According to PBE0-D3(BJ), the gas-phase reaction SnMe3(OEt) → SnHMe3 + MeCHO has an imaginary frequency of the transition state (absolute value) of 495 cm-1, a C···H separation in the TS structure for the bond undergoing scission of 1.389 Å, a Sn···O separation in the TS structure for the bond undergoing scission of 2.445 Å and a forming Sn-H bond length in the transition state of 1.904 Å.

According to PBE0-D3(BJ), the gas-phase reaction SiH3(NEtMe) → SiH3(NHMe) + C2H4 has an imaginary frequency of the transition state (absolute value) of 951 cm-1, a C···H separation in the TS structure for the bond undergoing scission of 1.756 Å, a N···C separation in the TS structure for the bond undergoing scission of 1.598 Å and a forming N-H bond length in the transition state of 1.128 Å.

According to PBE0-D3(BJ), the gas-phase reaction HfBr4 + NH3 → HfBr3(NH2) + HBr has an imaginary frequency of the transition state (absolute value) of 148 cm-1, a N···H separation in the TS structure for the bond undergoing scission of 1.592 Å, a Hf···Br separation in the TS structure for the bond undergoing scission of 3.496 Å, a forming Br-H bond length in the transition state of 1.531 Å and a forming Hf-N bond length in the transition state of 2.051 Å.

At the PBE0-D3(BJ) level, the gas-phase reaction Hf(NEtMe)4 + H2O → Hf(NEtMe)3(OH) + HNEtMe shows an imaginary frequency of the transition state (absolute value) of 348 cm-1, an O···H separation in the TS structure for the bond undergoing scission of 1.086 Å, a Hf···N separation in the TS structure for the bond undergoing scission of 2.216 Å, a forming N-H bond length in the transition state of 1.477 Å and a forming Hf-O bond length in the transition state of 2.359 Å.